When a bilayer of GaSe-type In2SSe (Se-In-In-S from the bottom) on InSe with its upper layer shifted 1/6 of the cell's long diagonal from AbbA AccA stacking (sites lettered from the bottom, anions in capitals, strained to a common lattice, AbbA BaaB is at 1/3) is calculated with r2SCAN+rVV10 (remark: not checked against measurements), the energy relative to AbbA BaaB stacking is 51.15 meV per unit cell, the vertical distance between the nearest atomic planes of adjacent layers is 3.557 Å and the electrostatic potential offset between vacuum plateaus (top minus bottom) is -175.1 mV.
We ran DFT (LDA) on an antiparallel bilayer of InSe in AbbA AccA stacking (registry given bottom first, anions in caps) (remark: not checked against measurements) and found that its energy relative to AbbA BaaB stacking is 75.32 meV per unit cell and its vertical distance between the nearest atomic planes of adjacent layers is 3.701 Å.